Calculated properties

Compound & Symmetry & Case & Method & Remark & Result \\
\hline
sodium gold hafnium telluride (NaAu$_{3}$HfTe$_{4}$) & P-43m & - & PBEsol & - & hole mass (harmonic mean over directions) 0.295 m_e \\
yttrium silver selenide (YAgSe$_{2}$) & R-3m & - & LAK & doubtful & hole mass (harmonic mean over directions) 0.386 m_e \\
C26H16Te2 & P21/c & - & MS0 & - & hole mass (harmonic mean over directions) 2.287 m_e \\
InCuSeS & P-4 & - & r2SCAN & doubtful: the gap is so narrow that the bands may be inverted & hole mass (harmonic mean over directions) 0.134 m_e \\
BiCu$_{2}$LaO$_{2}$Se$_{2}$ & P4mm & - & MGGAC & doubtful & hole mass (harmonic mean over directions) 1.386 m_e \\
tungsten bronze Nb$_{5}$LaK$_{2}$O$_{15}$ & - & -1.2% (001) biaxial strain & AM05 & - & hole mass (harmonic mean over directions) 2.348 m_e \\
WSnO4 & Pnna & +3% shear strain between [001] and [100] & PBEsol & - & hole mass (harmonic mean over directions) 1.347 m_e; energy relative to the unstrained cell 1.162 meV/atom; shear stress 0.848 GPa \\
wurtzite boron phosphide & - & applied [1-100]–[11-20] shear of +6.75% & GFN1-xTB (tight binding) & - & hole mass (harmonic mean over directions) 0.304 m_e; energy relative to the unstrained cell 24.20 meV/atom; shear stress 9.580 GPa \\